First-principles data

crystal & space group & case & experiment & theory & IP [eV] \\
\hline
rock-salt PbTe & Fm-3m & (001) surface, 16.1 Å film & PbTe (Fm-3m): ionisation energy 4.9 eV (photoemission threshold) & PW91 & 4.55 \\
GaBP2 & P3m1 & (11-20) surface, 7.0 Å film & - & PBE+D4 & 5.22 \\